Simulation summary

formula; symmetry; functional; principal refractive index at 589 nm (axis inclined 55° to c); n (E ∥ b, λ = 589 nm); real part of the refractive index at 589 nm with the electric field 34° off the a axis
Li2NpSe4Sr; P2/m, #10; r2SCAN shifted to the HSE06 gap; 2.65; 2.88; 2.94